{"compound": "isolated La atom dissolved in a-SiOₓ of composition x = 1.75", "system": "q = +1, average of the lowest-energy sites of the cells", "method": "DFT-r2SCAN", "remark": "this method missed its lab check; the glass is a bond-switching model", "first-neighbour distance of the La atom [Å]": 2.13}